Simulation summary

HSE06 predicts that the (100) surface of La3Ni2Ge2 [Immm] (10.6 Å film) has an electronic DOS in a window of about ±0.2 eV centered on the Fermi energy of 0.419 states/eV per atom. BEEF-vdW gives the Y₄RuCu₃(110) surface [No. 123] (7.2 Å film) an electronic DOS in a window of about ±0.2 eV centered on the Fermi energy of 0.856 states/eV per atom.